First-principles data

- Ir2NiAu2 intermetallic (R-3m), on the lattice of Ir2Cu2Ni: PET-OMat-S (machine-learned potential) (remark: without LO-TO splitting) highest zone-center phonon 340 cm⁻¹
- Ca2CdIBr5 (Cm), +2.4% uniaxial strain along [010]: rVV10 (remark: without LO-TO splitting) highest zone-center phonon 224 cm⁻¹
- CaZn2TeO6 (R3): MACE-MPA-0+D3(BJ) (machine-learned potential) (remark: without LO-TO splitting) highest zone-center phonon 684 cm⁻¹
- ZrSe2 (zirconium selenide) (R-3m): GFN1-xTB (tight binding) (remark: doubtful: it relaxed to a cell whose proportions differ from the given one's by over 8%; without LO-TO splitting) highest zone-center phonon 201 cm⁻¹
- Sr6SnGeNF (F-43m), on the lattice of Sr6SnPbNF: PBEsol (remark: without LO-TO splitting) highest zone-center phonon 375 cm⁻¹
- Sn5Si3C2 (R3m): PET-MAD-S 1.6 (machine-learned potential) (remark: without LO-TO splitting) highest zone-center phonon 708 cm⁻¹
- BaNaMg2In2 intermetallic (P-3m1): PBEsol (remark: without LO-TO splitting) highest zone-center phonon 220 cm⁻¹
- SrIrCuZn intermetallic (R3m): HSE06 (remark: without LO-TO splitting) highest zone-center phonon 230 cm⁻¹